Computed values

Ge2Si2C (space group Imm2), substitutional B impurity at the Si site (site 1 of 4), 1 of 20 replaced by r2SCAN → lattice parameter a 3.562 angstrom, lattice parameter b 3.610 angstrom, cell length c 25.86 angstrom, average distance from the dopant site to its 4 nearest neighbors 2.035 angstrom, ΔV_atom/V_atom -2.052 %